Computed values

| compound | symmetry | system | method | remark | result |
|---|---|---|---|---|---|
| R-stacked WS$_{2}$(top)/MoS$_{2}$(bottom) bilayer in the AbA CaC registry | - | sites lettered from the bottom, anions in capitals, strained to a common lattice, doped by two symmetric gates, carriers at 300 K, atoms held fixed, steps are vacuum above minus below, each extrapolated to the plane midway between the outermost atoms | rev-vdW-DF2 | the same calculation in r2SCAN+rVV10 missed its lab check | electrostatic potential jump at a sheet electron density of 3×10¹³ cm⁻² 212.8 mV |
| wurtzite beryllium monoxide | - | P$_\text{O}$, neutral defect, S = 1/2, concentration 1 × 10²⁰ cm⁻³, directionally averaged | r2SCAN + T-matrix and Boltzmann transport | this method missed its lab check; leaves out scattering by the defect's spin or reorientation; the change in the bonds probably reaches beyond the atoms calculated | suppression of the phonon thermal conductivity at room temperature 64 %; thermal resistivity increment ΔW (300 K) 5.0 m K/kW |
| Si(100)-(2×1), with one H on each dimer atom | - | C atom (in C6H15O3Si; bonded to 3 H and C; one of 3 alike) of the adsorbed product of the step Si-H* + Si(OEt)4 → Si-Si(OEt)3* + EtOH, coverage 0.85 per nm² | HSE06 ΔSCF on r2SCAN+rVV10 geometries | its lab check passed, but had no case like this; the product may have lower forms | C 1s core ionization energy (relative to the vacuum level of the surface with no adsorbate, calibrated using one experimental peak) 289.81 eV |
| Cl atom adsorbed on the amorphous SiO$_{2}$ surface at 4.1 OH/nm² | - | adsorbate density 0.69 nm^-2 | rev-vdW-DF2//r2SCAN+rVV10 | the same calculation in r2SCAN+rVV10 missed its lab check; one small patch, and a learned potential made the glass; the surface is metastable, as it has a lower form | E$_{ads}$ (negative for stable adsorption) -0.59 eV; adsorption energy with respect to 1/2 Cl$_{2}$(g) 0.82 eV |
| clean (110)-oriented RuAl surface | - | W atom (in F4W; bonded to 4 F, and to Ru of the surface) of reacted WF6 (split into F4W (on Al and Ru) and 2 × F (on Al and Ru)), 1.00 nm⁻² coverage | RPBE ΔSCF on r2SCAN+rVV10 geometries | its lab check passed, but had no case like this; its calibration, in a metal, may not carry over; other products may be lower; less sure for a transition metal in a compound | W 4f7/2 core-level binding energy relative to E$_{F}$ (calibrated against one experimental peak) 33.49 eV |
| amorphous Ta$_{2}$O$_{5}$ surface bearing 4.7 OH groups per nm² | - | reaction C3H9Si* + H2 → C3H10Si + H* at a full inhibitor layer of (dimethylamino)trimethylsilane (bound by SiMe3(NMe2) + H* → SiC3H9* + C2H7N; 3.9 per nm²), surface cell area 1.27 nm², p = 10 Pa | transition-state theory on optB88-vdW//r2SCAN+rVV10 | r2SCAN+rVV10 missed its lab check on layers' densities and losses; one patch of a glass that a learned potential made; the loss may only thin the layer; the slab has a lower form; with estimated vibrations | log10 of the net rate per site in s⁻¹ at 150 °C, ignoring competing reactions -25.9; log10 of the net rate per site in s⁻¹ at 250 °C, ignoring competing reactions -20.5; log10 of the net rate per site in s⁻¹ at 350 °C, ignoring competing reactions -16.8; log10 of the net rate per site in s⁻¹ at 450 °C, ignoring competing reactions -14.1 |
| (0001)-oriented wurtzite AlN between short-circuited oxygen-terminated IrO$_{2}$(101) electrodes | - | 8 cation planes thick, rutile IrO2 strained to fit the film, single domain, at the interface that the polarization points toward | r2SCAN+rVV10 | not checked against measurements; an electrode reconstructed; an interface reacted | distance between the film's outermost cation plane and the first electrode plane 1.68 Å; interface-plane rumpling on the electrode side 0.00 Å; total Bader charge in the interface-side half of the electrode slab -6.82 e/nm²; average Bader charge of the film's outermost N atoms -2.37 e; height of the film's outermost N atom relative to its last cation plane -0.41 Å |
| InGaZnO4 | P2/m | Al on Zn's site next to a vacancy of Zn, Ga and Zn ordered in rows, charge 0, spin 1/2, about C1 symmetry, nucleus: O with 1 Ga at 1.90 Å and 1 Zn at 2.00 Å, with the most spin | DFT-HSE06 | this charge is never the stable one | isotropic ¹⁷O HFCC -46.1 MHz; anisotropic ¹⁷O hyperfine coupling constant b (A∥ = a + 2b) -125 MHz; nuclear quadrupole coupling constant of ¹⁷O -13.5 MHz; η 0.37; Voronoi spin population of the atom 0.837 electrons; net s-electron spin within the atom's projector augmented-wave sphere 0.012 electrons |
| zircon-type hafnium(IV) silicate | - | La$_\text{Hf}$, minimum-energy configuration at every charge state | DFT-HSE06 | the supercell may bias an open shell's anisotropy; not checked against measurements | E$_{f}$(strained) − E$_{f}$(unstrained) for q = +1 at E$_{F}$ = E$_{VBM}$, hydrostatic ΔV/V$_{0}$ = -1.5% 418 meV; E$_{f}$(strained) − E$_{f}$(unstrained) for q = +1 at E$_{F}$ = E$_{VBM}$, hydrostatic ΔV/V$_{0}$ = +1.5% -413 meV; formation energy at -2% (001) biaxial strain relative to the unstrained crystal, charge state +1, Fermi level at the valence band maximum 593 meV; formation energy at +2% (001) biaxial strain relative to the unstrained crystal, charge state +1, Fermi level at the valence band maximum -524 meV; strain-induced shift in formation energy for the lowest-energy defect orientation, uniaxial stress along [100], -1% strain, q = +1, E$_{F}$ = E$_{VBM}$ 134 meV; strain-induced shift in formation energy for the lowest-energy defect orientation, uniaxial stress along [100], +1% strain, q = +1, E$_{F}$ = E$_{VBM}$ -136 meV |
| Ag at the Σ9 symmetric tilt grain boundary with [1$\bar{1}$0] tilt axis and (221) habit plane in fcc Cu | - | one solute per 0.77 nm² of boundary area | DFT-PBEsol | only its sign in r2SCAN was checked against measurements | Rice-Wang embrittlement energy per solute atom, signed negative for embrittlers and positive for cohesion enhancers, solute at its lowest-energy site on either fracture surface -0.47 eV |
| zinc blende Si$_{0.5}$Ge$_{0.5}$ | F$\bar{4}$3m, #216 | V$_\text{Ge}$, ordered alloy, total magnetic moment 1 μB for q = -1 and 2 μB for q = -2 | HISS | the same atoms are lower as another defect; the spin is unsure; a lower electronic state was found; such barriers missed their lab check, and real ones can be far lower | electron capture barrier E$_{b}$ (classical, CCD, initial charge state q = -1) 0.01 eV; Marcus barrier for conduction-band electron capture by the -1 charge state 0.01 eV; Marcus activation energy for hole capture by the defect in charge state -2 0.74 eV |
| reaction of HF with In(OH)$_{2}$(H$_{2}$O)–PH$_{2}$ (model compound for InP) that cleaves the In–P linkage in aqueous solution | - | 3 additional explicit water molecules, 1 M etchant, pathway in which the metal first binds the incoming group | ωB97M-V/C-PCM//B3LYP-D4 | this method missed its lab check; no saddle was found, so a constrained structure stands in for it; includes the metal's uptake of water; the metal may hold too few waters | ΔG(separated reactants → transition state 2) for forming the In–F bond at 25 °C 39.6 kJ mol⁻¹ |